DFT results

transition-state theory on PBEsol predicts that a lone Ru adatom at a square-microfaceted A step on Pd(111) (remark: the same calculation in r2SCAN+rVV10 missed its lab check on barriers; the adatom is metastable, as it's lower once it enters or rearranges the surface) has a rate per path of hopping along the step's foot (25 °C) of 2.2 s⁻¹, a rate per path of hopping along the step's foot (100 °C) of 660 s⁻¹, a rate per path of hopping along the step's foot (250 °C) of 430000 s⁻¹ and a rate per path of hopping along the step's foot (400 °C) of 1.6e+07 s⁻¹.

transition-state theory on PBEsol predicts that a single Sn adatom at a B step (with a triangular microfacet) of Ti(0001) (remark: the same calculation in r2SCAN+rVV10 missed its lab check on barriers; the adatom is metastable, as it's lower once it enters or rearranges the surface; only a scale, as the barrier is under 3 kT) has a rate per path of hopping along the step's foot (100 °C) of 9.5e+10 s⁻¹, a rate per path of hopping along the step's foot (250 °C) of 2.2e+11 s⁻¹ and a rate per path of hopping along the step's foot (400 °C) of 3.5e+11 s⁻¹.

transition-state theory on r²SCAN+rVV10 gives an adsorbed Pd monomer at a type-B step (triangular microfacet) on Ir(111) (remark: this method missed its lab check on barriers) a rate per path of hopping along the step's foot (25 °C) of 17 s⁻¹, a rate per path of hopping along the step's foot (100 °C) of 2700 s⁻¹, a rate per path of hopping along the step's foot (250 °C) of 910000 s⁻¹ and a rate per path of hopping along the step's foot (400 °C) of 2.3e+07 s⁻¹.

transition-state theory on r²SCAN+rVV10 with RPBE's prefactor gives a stepped Ni(100) surface with a single Pd adatom at a close-packed step (remark: this method missed its lab check on barriers) a rate per path of hopping along the step's foot (25 °C) of 570000 s⁻¹, a rate per path of hopping along the step's foot (100 °C) of 1.3e+07 s⁻¹, a rate per path of hopping along the step's foot (250 °C) of 4.3e+08 s⁻¹ and a rate per path of hopping along the step's foot (400 °C) of 3e+09 s⁻¹.

transition-state theory on r²SCAN+rVV10 predicts that a lone Cu adatom at a square-microfaceted A step on Ag(111) (remark: this method missed its lab check on barriers) has a rate per path of hopping along the step's foot (25 °C) of 610000 s⁻¹, a rate per path of hopping along the step's foot (100 °C) of 1.4e+07 s⁻¹, a rate per path of hopping along the step's foot (250 °C) of 5.2e+08 s⁻¹ and a rate per path of hopping along the step's foot (400 °C) of 3.8e+09 s⁻¹.

transition-state theory on PBEsol with r²SCAN+rVV10's prefactor gives a lone Mn adatom at a square-microfaceted A step on Re(0001) (remark: the same calculation in r2SCAN+rVV10 missed its lab check on barriers; functionals disagree on its spin) a rate per path of hopping along the step's foot (25 °C) of 360 s⁻¹, a rate per path of hopping along the step's foot (100 °C) of 37000 s⁻¹, a rate per path of hopping along the step's foot (250 °C) of 7.1e+06 s⁻¹ and a rate per path of hopping along the step's foot (400 °C) of 1.3e+08 s⁻¹.

transition-state theory on r²SCAN+rVV10 with RPBE's prefactor gives an adsorbed Ti monomer at a type-B step (triangular microfacet) on Co(0001) (remark: this method missed its lab check on barriers; the search for paths was incomplete) a rate per path of hopping along the step's foot (25 °C) of 6.7e+10 s⁻¹.

transition-state theory on PBEsol with r²SCAN+rVV10's prefactor predicts that a lone Sb adatom at a square-microfaceted A step on Os(0001) (remark: the same calculation in r2SCAN+rVV10 missed its lab check on barriers) has a rate per path of hopping along the step's foot (25 °C) of 2.8 s⁻¹, a rate per path of hopping along the step's foot (100 °C) of 740 s⁻¹, a rate per path of hopping along the step's foot (250 °C) of 430000 s⁻¹ and a rate per path of hopping along the step's foot (400 °C) of 1.5e+07 s⁻¹.

transition-state theory on PBEsol with r²SCAN+rVV10's prefactor gives a lone aluminum adatom at an A step on Al(111) whose edge has bismuth in every second site (remark: the same calculation in r2SCAN+rVV10 missed its lab check on barriers; the adatom is metastable, as it's lower once it enters or rearranges the surface; the added element's arrangement is assumed) a rate per path of hopping along the step's foot (25 °C) of 9.7e+08 s⁻¹, a rate per path of hopping along the step's foot (100 °C) of 5.1e+09 s⁻¹, a rate per path of hopping along the step's foot (250 °C) of 3.3e+10 s⁻¹ and a rate per path of hopping along the step's foot (400 °C) of 9.4e+10 s⁻¹.

transition-state theory on r²SCAN+rVV10 with PBEsol's prefactor gives a single Ti adatom at an A step (with a square microfacet) of Pt(111) (remark: this method missed its lab check on barriers; the slab's magnetism may be an artefact) a rate per path of hopping along the step's foot (25 °C) of 0.040 s⁻¹, a rate per path of hopping along the step's foot (100 °C) of 28 s⁻¹, a rate per path of hopping along the step's foot (250 °C) of 49000 s⁻¹ and a rate per path of hopping along the step's foot (400 °C) of 3.1e+06 s⁻¹.

transition-state theory on RPBE with r²SCAN+rVV10's prefactor gives a stepped Au(100) surface with a single Mg adatom at a close-packed step (remark: the same calculation in r2SCAN+rVV10 missed its lab check on barriers) a rate per path of hopping along the step's foot (25 °C) of 1.4e+06 s⁻¹, a rate per path of hopping along the step's foot (100 °C) of 2.9e+07 s⁻¹, a rate per path of hopping along the step's foot (250 °C) of 9.5e+08 s⁻¹ and a rate per path of hopping along the step's foot (400 °C) of 6.6e+09 s⁻¹.

transition-state theory on RPBE with r²SCAN+rVV10's prefactor predicts that a stepped Cu(100) surface with a single Ni adatom at a close-packed step (remark: the same calculation in r2SCAN+rVV10 missed its lab check on barriers) has a rate per path of hopping along the step's foot (25 °C) of 410000 s⁻¹, a rate per path of hopping along the step's foot (100 °C) of 1.1e+07 s⁻¹, a rate per path of hopping along the step's foot (250 °C) of 4.7e+08 s⁻¹ and a rate per path of hopping along the step's foot (400 °C) of 3.8e+09 s⁻¹.